Computed values

migration of Ru atoms through the bulk iridium lattice; PBEsol (remark: the same calculation in r2SCAN missed its lab check; not relaxed in its magnetic state); E(Ru_Ir + V_Ir pair) − E(most stable Ru state there): 1.90 eV